{"compound": "ReMoS3Se", "space_group": "Pm", "system": "+3% biaxial strain in the (001) plane", "method": "DFT (PBE)", "electronic DOS in a window of about ±0.4 eV centered on the Fermi energy [states/eV per atom]": 0.457}